{"compound": "CaGe2F6", "space_group": "P21/c", "method": "r²SCAN+rVV10", "density [g/cc]": 2.82, "E_coh [eV per atom]": 4.61}
{"compound": "intermetallic Ca2Rh3Ga", "space_group": "R-3m", "method": "PBEsol with the coupling to phonons", "γ [mJ/(mol K²)]": 8.36}
{"compound": "Li2GeTe2", "space_group": "Cm", "system": "non-spin-polarized", "method": "r²SCAN+rVV10", "formation energy [eV per atom]": -0.67}
{"compound": "intermetallic LiAg3", "space_group": "P63/mmc", "method": "r²SCAN", "volume per atom [A^3/atom]": 16.6}
{"compound": "PrRuGe", "space_group": "P4/nmm", "method": "r²SCAN", "volume per atom [A^3/atom]": 21.5}
{"compound": "LaAgSe2 (lanthanum silver selenide)", "space_group": "P-421m", "method": "r²SCAN", "volume per atom [A^3/atom]": 28.0}
{"compound": "Sr5Mg6Hg4P10", "space_group": "C2/m", "method": "r²SCAN, averaged at 300 K", "average hole effective mass [m0]": 0.50}
{"compound": "LaO (lanthanum oxide)", "space_group": "P4/nmm", "method": "vdW-DF3-opt2", "density [g/cc]": 4.94, "energy above the lowest-energy combination of other phases [meV atom⁻¹]": 121, "electronic density of states at the Fermi level N(E_F) [per eV per atom]": 0.80}
{"compound": "InTaS2", "space_group": "P-6m2", "method": "PBEsol with the coupling to phonons", "γ [mJ/(mol K²)]": 4.55}
{"compound": "Li2NbS3 (lithium niobium sulfide)", "space_group": "P-1", "method": "r²SCAN, averaged at 300 K", "average hole effective mass [m0]": 2.25}
{"compound": "Hg2P2Se6", "space_group": "R-3", "method": "HSE06+D3", "calculated minimum direct energy gap [eV]": 1.70, "calculated E_gap with SO coupling [eV]": 1.62, "density [g/cc]": 6.51, "energy above the lowest-energy combination of other phases [meV atom⁻¹]": -33, "experiment": "Hg2P2Se6 (monoclinic, C2/c): density 6.2 g/cm³ (calculated from X-ray cell)"}
{"compound": "PrNi2Ge2", "space_group": "I4/mmm", "method": "r²SCAN, Reuss's bound at 300 K", "r2SCAN Reuss-averaged bulk modulus at room temperature [GPa]": 112}
{"compound": "Ag3NbS4 (silver niobium sulfide)", "space_group": "P-43m", "system": "temperature: 300, bands: hse06, doping: 19", "method": "Boltzmann transport with scattering in proportion to the density of states (r²SCAN's bands fitted to HSE06's, with spin-orbit coupling)", "thermopower at n = 10¹⁹ cm⁻³ and T = 300 K with a scattering rate proportional to the density of states [uV/K]": -377, "Seebeck coefficient at room temperature and a hole concentration of 10¹⁹ cm⁻³ (scattering rate proportional to the DOS) [uV/K]": 242}
{"compound": "BaEuSiO4", "space_group": "Pnma", "method": "r²SCAN", "volume per atom [A^3/atom]": 15.6}
{"compound": "ScNbTe4 (scandium niobium telluride)", "space_group": "P-3m1", "method": "r²SCAN+rVV10", "net spin moment [μB/atom]": 0.00}
{"compound": "BeInGaF4 (beryllium indium gallium fluoride)", "space_group": "Pnma", "method": "r²SCAN with independent particles and HSE06's gap, at long wavelengths", "static birefringence Δn (IPA)": 0.227, "zero-frequency IPA refractive index n(0)": 1.92}
{"compound": "MgS2 (magnesium sulfide)", "space_group": "Pnnm", "method": "r²SCAN+rVV10", "m_e* [m0]": 0.67}
{"compound": "PaBO4", "space_group": "I41/amd", "method": "GGA-PBEsol", "thermal pressure coefficient at room temperature (PBEsol) [MPa/K]": 2.95}
{"compound": "PSI", "space_group": "Ama2", "method": "HSE06+D3", "net spin moment [μB/atom]": 0.00}
{"compound": "ScAuSi", "space_group": "F-43m", "method": "r²SCAN", "calculated E_g [eV]": 0.47}
{"compound": "CdSiP2", "space_group": "Pna21", "method": "r²SCAN", "static ε_r": 12.0}
{"compound": "TiNF", "space_group": "Pbcm", "method": "r²SCAN+rVV10", "lowest optical phonon frequency at Γ [cm^-1]": 115, "highest Γ-point phonon frequency including LO–TO splitting [cm^-1]": 883, "mean polar phonon frequency [cm^-1]": 221}
{"compound": "Cs2SiF6", "space_group": "Fm-3m", "method": "HSE", "calculated minimum direct energy gap [eV]": 9.07, "density [g/cc]": 3.69, "energy above the lowest-energy combination of other phases [meV atom⁻¹]": -78}
{"compound": "intermetallic BaPdAl2", "space_group": "Cmcm", "method": "r²SCAN", "density [g/cc]": 5.01, "energy above the lowest-energy combination of other phases [meV atom⁻¹]": -23, "E_coh [eV per atom]": 3.97, "electronic density of states at the Fermi level N(E_F) [per eV per atom]": 0.50}